Simulation summary

- tin substituting for gallium near the interface of amorphous SiO2 on amorphous InGaZnO4, model 2, 6.3 Å into the amorphous InGaZnO4 from interface 1, at a site bonded to 4 O, Fermi level at the VBM of amorphous InGaZnO4, against grey Sn and α-Ga: r²SCAN (remark: one site in one model; not checked against measurements) ΔEf, charge state +1 -0.11 eV
- clean β-Ga2O3(010) slab, C atom (bonded to 2 C and N) of intact adsorbed aniline, coverage 0.73 per nm²: r2SCAN on r2SCAN+rVV10 geometries (remark: the surface is metastable, as it has a lower form) ground-state partial charge on C from Bader analysis 0.28 e, net Bader charge of the core-ionized carbon atom, core-hole charge included -0.87 e, screening electrons gained by the adsorbate with the core hole (Bader count, which overstates charge transfer) 0.21